HSE06-D3(BJ)//r2SCAN+rVV10 with a CCSD(T) cluster correction gives the reaction H(g) + Cl* → HCl(g) (abstraction by a radical) at a surface Ge atom next to Si on Cl-covered Si(001)-2×1 (2.36 nm² cell) (remark: r2SCAN+rVV10 missed its lab check on barriers) a barrier height referenced to the adsorbed state of 0.24 eV, an ETS − E(separated reactants) of 0.22 eV, a reverse activation barrier measured from the adsorbed final state of 1.27 eV and an energetic span δE, max(Ej − Ei) with state j after state i, desorption included of 0.24 eV.
ωB97M-V//r2SCAN+rVV10 with a CCSD(T) cluster correction predicts that the reaction O-SiMe2(NMe2)* + H2O → O-SiMe2(OH)* + HNMe2 (co-reactant's ligand exchange; following O-H* + SiMe2(NMe2)2 → O-SiMe2(NMe2)* + HNMe2; the grafted Si is bonded to one O of the surface) on non-crystalline SiO2 with 4.1 surface OH per nm² (1.45 nm² slab cell) (remark: r2SCAN+rVV10 missed its lab check on barriers; a higher saddle may lie on the way; one patch of a glass that a learned potential made; the saddle covers only a later part of the step) has a barrier height referenced to the adsorbed state of 0.67 eV, an ETS − E(separated reactants) of 0.15 eV, a reverse activation barrier measured from the adsorbed final state of 0.92 eV and an energetic span δE, max(Ej − Ei) with state j after state i, desorption included of 0.69 eV.
rev-vdW-DF2//r2SCAN+rVV10 predicts that the reaction HfCl4 → HfCl3* + Cl* on OH-terminated hexagonal La2O3(0001) at a coverage of 10.0 OH nm⁻² (lateral cell area: 1.20 nm²) (remark: r2SCAN+rVV10 missed its lab check on barriers; includes a rearrangement of the surface; other bonds change too; the slab has a lower form; the surface has many forms, and lower ones may exist) has a surface reaction barrier starting from the adsorbed state of 0.71 eV.
HSE06-D3(BJ)//r2SCAN+rVV10 predicts that the reaction Si-H* + SiH2I2 → Si-SiH2I* + HI (ligand exchange on a hydrogen-ended surface) on Si(100)-(2×1):H, one H per surface dimer atom (1.18 nm² slab cell) (remark: not checked against measurements) has a barrier height referenced to the adsorbed state of 1.45 eV, an ETS − E(separated reactants) of 0.83 eV, a reverse activation barrier measured from the adsorbed final state of 0.95 eV and an energetic span δE, max(Ej − Ei) with state j after state i, desorption included of 1.45 eV.